With r2SCAN meta-GGA, we obtain for C2 Cr1 La1 Mn1 [No. 119] a density of states at the Fermi level of 0.36 per eV per atom.
Calculations on Cu2 O1 Se1 Sr1 [No. 63] with r2SCAN meta-GGA yield a density of states at the Fermi level of 0.004 per eV per atom.